At the one-shot HSE06 on r²SCAN+rVV10 orbitals and geometries level, a slab model of the tetragonal HfO2 (112) surface (P42/nmc, free-standing, 8 cation layers) (indexed on a 3.6 × 3.6 × 5.2 Å cell, with 4 H2O taken up on each face per 36 Å² cell) (remark: not checked against measurements; it may have no barrier to the lower form; sensitive to the arrangement of H; only metastable; the k-mesh can miss a band edge) shows an E_vac − E_CBM averaged over both faces of 0.77 eV. At the one-shot HSE06 on r²SCAN+rVV10 orbitals and geometries level, a slab model of the tetragonal ZrO2 (101) surface (P42/nmc, free-standing, 6 cation layers) (indexed on a 3.6 × 3.6 × 5.2 Å cell, with 2 H2O taken up on each face per 45 Å² cell) (remark: not checked against measurements; sensitive to the arrangement of H; the k-mesh can miss a band edge) shows an average bulk-based EA of the two surfaces of 1.90 eV. At the r²SCAN+rVV10 level, a slab model of the tetragonal Hf0.5Zr0.5O2 (101) surface (P42/nmc, free-standing, 3 cation layers) (indexed on a 3.6 × 3.6 × 5.2 Å cell, Hf and Zr in alternate planes, in-plane lattice relaxed, with areas as cut, bare) (remark: not checked against measurements; the k-mesh can miss a band edge) shows an electron affinity Eea of the termination with the higher vacuum energy, using the bulk conduction band edge of 2.78 eV and a bulk-based EA of the surface with the lower E_vac of 2.75 eV.